Computed values

Compound, System, Method, Remark, Result
pristine (100) surface of TiN, "bis(ethylcyclopentadienyl)ruthenium adsorbed on a full inhibitor layer of butanoic acid (bound by nPrCOOH → C4H7O2* + ½ H2; 5.6 per nm²), less one molecule per cell,, lateral cell area: 1.78 nm²", rev-vdW-DF2//r2SCAN+rVV10, not checked against measurements, energy change on adsorption of the intact molecule (negative if bound) -0.63 eV
a-HfO2 with a surface OH coverage of 6.7 per nm², "reaction O-[C4H12NSi]* + Hf(NMe2)4 → O-Hf(NMe2)3* + [C4H12NSi]NMe2 (Hf(NMe2)4 = tetrakis(dimethylamido)hafnium) at a full inhibitor layer of bis(dimethylamino)dimethylsilane (bound by SiMe2(NMe2)2 + H* → SiC4H12N* + C2H7N; 1.7 per nm²), 1.19 nm² surface unit cell, gas-phase pressure of 10 Pa", transition-state theory on ωB97M-V//r2SCAN+rVV10, not checked against measurements; a higher saddle may lie on the way; an unconfirmed saddle; one patch of a glass that a learned potential made; other bonds change too; with estimated vibrations, "log k (base 10, k in s⁻¹) for the surface reaction from the adsorbed state at 250 °C -7.4"
amorphous SiO2 with 4.1 OH per nm², "bis(hexafluoroacetylacetonato)copper adsorbed on a full inhibitor layer of (dimethylamino)trimethylsilane (bound by SiMe3(NMe2) + H* → SiC3H9* + C2H7N; 2.8 per nm²), less one molecule per cell,, 1.45 nm² cell", transition-state theory on r2SCAN+rVV10, not checked against measurements; one patch of a glass that a learned potential made; the slab has a lower form; with estimated vibrations, Arrhenius activation energy for molecular desorption (250 °C) 0.89 eV; log10 of the frequency factor for molecular desorption in s⁻¹ at 250 °C 18.5; log10(k_des/s⁻¹) for molecular desorption at 150 °C 7.8; log10(k_des/s⁻¹) for molecular desorption at 250 °C 9.9; log10(k_des/s⁻¹) for molecular desorption at 350 °C 11.3
clean Ru(0001), "reaction Cu(hfac)2 → C10HCuF12O4* + H* (by C-H scission; Cu(hfac)2 = bis(hexafluoroacetylacetonato)copper), lateral cell area: 1.57 nm²", optB88-vdW//r2SCAN+rVV10, not checked against measurements, ΔE_rxn (separated reactants → adsorbed products) -4.41 eV